First-principles data

GaSc₃N₄ (P4̄3m) by DFT (PBE) → electron effective mass 0.35 electron masses
Pt2SSe2Te (Pm), -2.4% biaxial strain in the (100) plane by PBE+D3(BJ) → lattice constant a 5.118 Å, lattice constant b 3.700 Å, lattice constant c 6.401 Å, density 9.695 g/cm³, mean distance to the nearest neighbour 2.474 Å, shortest distance from Pt to its first shell of neighbours 2.376 Å
CaSnZr₂O₆ (P4/mmm) by MACE-MPA-0 (machine-learned potential) → lowest optical phonon at the zone centre (negative if imaginary) -175.4 cm⁻¹
MoIrSi (F4̄3m) by DFT (PBE) → bulk modulus 219 GPa
Ti₂NbPt (Fm3̄m) by DFT (PBEsol) → density 10.27 g/cm³, mean distance to the nearest neighbour 2.721 Å, lattice constant a 6.283 Å, mean distance from the Nb site to its 8 nearest neighbours 2.721 Å
RuCo₂Ni₃Si₃ (Amm2), on the lattice of RuPd2Ni3Si3 by DFT (PBEsol) → mean distance to the nearest neighbour 2.309 Å, mean distance from the Co site to its 15 nearest neighbours 2.768 Å
GeWO5 (Pmma), +1.5% uniaxial strain along [100] by DFT (PBE) → theoretical band gap 0.00 eV
Mn₅CoO₈ (C2/m) by PBE+U → lattice constant a 19.92 Å, lattice constant b 6.339 Å, lattice constant c 5.227 Å, β of the conventional cell 101.8 °
cubic GaP by HSEsol → theoretical band gap 2.25 eV; vs measured: band gap 2.26 eV (zinc blende, indirect)
AgInBr₂ (P3̄m1), +1.5% biaxial strain in the (0001) plane by optB88-vdW → energy relative to the unstrained cell 1.192 meV/atom, mean in-plane stress, positive in tension 0.449 GPa
HfO2 (P3121), +1.5% shear strain between [11-20] and [1-100] by DFT (PBEsol) → electron effective mass 0.61 electron masses
AgLiTa₂O₆ (Cmmm), at 12 GPa by RPBE → electron effective mass 0.40 electron masses
Ge₂V₂Te₅ (P3̄m1) by r2SCAN meta-GGA → density of states within about 0.2 eV of the Fermi level 0.655 states/eV per atom, spin polarisation near the Fermi level 91.47 %, largest spin moment on one atom 2.285 μB
SnSiO₄ (I4̄m2) by DFT-LDA (remark: doubtful: it includes the strain energy of another functional's geometry) → formation energy -2.35 eV per atom
LuCoTeSe (P3m1) by r2SCAN meta-GGA → theoretical band gap 0.00 eV
YScB₂N₄ (P4/mmm) by PET-OMAD-S (machine-learned potential) → lowest optical phonon at the zone centre (negative if imaginary) -640.0 cm⁻¹
Li₂CdSiS₄ (I4̄), -2% uniaxial strain along [001] by PBE+D3(BJ) → energy relative to the unstrained cell 0.712 meV/atom, uniaxial stress, positive in tension -0.521 GPa
IrPt2 (Immm), +1% biaxial strain in the (001) plane by DFT (PBE) → volume 15.4 Å³ per atom
LiICl2 (R-3m) by GW (G₀W₀@LDA) → theoretical smallest direct gap 4.143 eV
ZnGeSe₂ (R3̄m) by PET-MAD-S 1.6 (machine-learned potential) → formation energy -0.34 eV per atom
NbAsP (Cm), at 12 GPa by DFT (PBEsol) → volume 15.5 Å³ per atom
TaNbC (P3m1), +4.5% biaxial strain in the (10-10) plane, other dimensions held by r2SCAN meta-GGA → energy relative to the unstrained cell 92.46 meV/atom, mean in-plane stress, positive in tension 21.34 GPa
CdHgTe₂ (P3m1) by SevenNet-l3i5 (machine-learned potential) → volume 36.8 Å³ per atom
InGa₄BN₆ (Cm) by PET-OMAD-S (machine-learned potential) → volume 11.1 Å³ per atom